Computed values

formula & space group & theory & result \\
\hline
C$_{14}$H$_{10}$BrN$_3$ & Cc & r²SCAN+rVV10 & nearest neighbours (H–N) 1.02 Å; nearest neighbours (C–H) 1.08 Å; nearest neighbours (C–N) 1.16 Å; nearest neighbours (C–C) 1.38 Å; nearest neighbours (C–Br) 1.90 Å \\
FeNiTe$_3$ & P-6c2 & r2SCAN & nearest neighbours (Ni–Te) 2.64 Å; nearest neighbours (Fe–Fe) 2.69 Å \\
AgCl$_8$Hg$_2$Rb$_2$ & C2/m & r²SCAN+rVV10 & nearest neighbours (Hg–Cl) 2.34 Å; nearest neighbours (Ag–Cl) 2.44 Å; nearest neighbours (Rb–Cl) 3.33 Å \\
BaO$_5$PuRb$_2$ & Immm & r²SCAN+U & nearest neighbours (Pu–O) 2.02 Å; nearest neighbours (Rb–O) 2.82 Å; nearest neighbours (Ba–O) 2.99 Å \\
CsF$_6$RbRh & P3m1 & r2SCAN & nearest neighbours (Rh–F) 1.92 Å; nearest neighbours (Cs–F) 3.05 Å; nearest neighbours (Rb–F) 3.06 Å \\
ScNi2Cu3 & P6/mmm & r2SCAN & nearest neighbours (Cu–Cu) 2.38 Å; nearest neighbours (Ni–Cu) 2.43 Å; nearest neighbours (Sc–Ni) 2.75 Å \\
AuCuInPd & F-43m & r2SCAN & nearest neighbours (Cu–Au) 2.75 Å; nearest neighbours (Pd–Au) 2.75 Å; nearest neighbours (Pd–In) 2.75 Å \\
Br$_6$GeMgRb$_2$ & Fm-3m & r²SCAN+rVV10 & nearest neighbours (Mg–Br) 2.65 Å; nearest neighbours (Ge–Br) 2.75 Å; nearest neighbours (Rb–Br) 3.81 Å \\
GaAlCrF6 & C2 & r²SCAN+U & nearest neighbours (Al–F) 1.79 Å; nearest neighbours (Cr–F) 2.00 Å; nearest neighbours (Ga–F) 2.34 Å \\
CuAsS2 & R-3 & r2SCAN & nearest neighbours (As–S) 2.24 Å; nearest neighbours (Cu–S) 2.24 Å \\
In$_4$RuSr & Pmma & r2SCAN & nearest neighbours (Ru–In) 2.61 Å; nearest neighbours (Sr–Ru) 3.26 Å \\
Ir$_2$Nb$_3$Pt & P4/mmm & r2SCAN & nearest neighbours (Nb–Ir) 2.77 Å; nearest neighbours (Pt–Pt) 2.84 Å \\